{"formula": "low-cristobalite SiO2 (101) facet terminated by single silanols at 4.9/nm²", "case": "surface O atom (bonded to Si, and to Ga of the adsorbate; 0.3 Å below the adsorbate-free surface's top heavy atom) beside the adsorbed product of the step O-GaMe2* + O3 → O-GaMe(OOOMe)* (earlier: GaMe3 binds at O-H and loses Me as CH4), coverage 0.61 per nm²", "xc": "r2SCAN+rVV10", "remark": "the product may have lower forms", "bond length O-Si [Å]": 1.59, "bond length O-Ga (to the adsorbate) [Å]": 1.81}